First-principles data

r²SCAN run on Ru8Al3Ge4Si3 [#166] finished: crystallographic density Dx = 8.25 g/cm³, decomposition energy (negative if stable) = 175 meV atom⁻¹, cohesive energy Ec = 5.46 eV/atom, DOS(EF) = 0.57 per eV per atom
r²SCAN run on Ca3IrN [#63] finished: crystallographic density Dx = 5.34 g/cm³, decomposition energy (negative if stable) = 160 meV atom⁻¹, cohesive energy Ec = 4.19 eV/atom, DOS(EF) = 0.19 per eV per atom